First-principles data

* AsKSr (space group F-43m): r²SCAN mass density 3.084 g/cm^3, avg. NN distance rNN 3.279 Å, lattice parameter a 7.573 Å, average distance from the As site to its 8 nearest neighbors 3.279 Å
* Ti6In2N (space group P4/mmm): DFT-LDA volume per atom 15.2 Å³ per atom